HISS gives Mg on In's site near the interface of amorphous Al2O3 on bixbyite In2O3(001) (3.8 Å into the bixbyite In2O3 from interface 1) (remark: one site in one model; shallow levels aren't counted) a lowest-energy charge state when the Fermi level lies at the valence band edge of bixbyite In2O3 of 1 e and an energetically favored defect charge for a Fermi energy at the bottom of the bixbyite In2O3 conduction band of -1 e.